DFT results

formula, case, theory, remark, formation energy at the electrode's Fermi level (against H2 molecules and O2 molecules) [eV]
H on O's site in a stack of monoclinic HfO2(010) between TiN(001) electrodes with 7.5 more O per nm², "10.0 Å from the electrode's outer plane at interface 1, in the monoclinic HfO2, at a site bonded to 3 Hf, 9.4×10¹³ per cm²", r2SCAN meta-GGA, one site in one model; not checked against measurements, 4.67